Simulation summary

- monoclinic Sc-Ta-Fe compound ScTa$_{2}$Fe$_{9}$ [C2/m]: HSE06 density of states within about 0.4 eV of the Fermi energy 0.425 states/eV per atom, spin polarization P close to the Fermi level -0.51 %, largest atomic spin magnetic moment 3.003 Bohr magnetons
- Ba5O4 [I4/m], (101) surface, 9.3 Å film: HSE06 density of states within about 0.2 eV of the Fermi energy 0.273 states/eV per atom
- Ta2Cr [I4/mmm], (001) surface, 14.5 Å film: HSE06 calculated VBM–CBM gap 0.00 eV
- trigonal Y$_{3}$NiAl$_{3}$Ge$_{2}$ (yttrium nickel aluminum germanide) [P31m], neutral Y vacancy defect (Vac$_\text{Y}$), 27-atom cell, μ$_{i}$ = μ$_{i}$(pure element): r2SCAN E$_{f}$ 3.11 eV